| Formula | Space group | Theory | Remark | Maximum polar LO phonon wavenumber [cm^-1] |
|---|---|---|---|---|
| BiGa₂S₄ | P4/nnc, No. 126 | r2SCAN meta-GGA | - | 396 |
| CoZrF₆ (cobalt hexafluorozirconate) | R-3m, No. 166 | r2SCAN+U and HSE06 | has imaginary modes | 655 |
| LaGaOS₂ | Pca2₁, No. 29 | r2SCAN meta-GGA | - | 522 |
| SrB2Se4 | Cc | r2SCAN meta-GGA | - | 809 |
| GaAl₄Sb₅ | Imm2, No. 44 | r2SCAN and r2SCAN+rVV10 | - | 335 |
| FeCrO4F | C2/c | r2SCAN+U and HSE06 | - | 1036 |
| BaEu₂PtO₅ | P-4b2, No. 117 | PBEsol+U | - | 692 |
| K3Lu(PO4)2 | P21/m | r2SCAN meta-GGA | - | 1159 |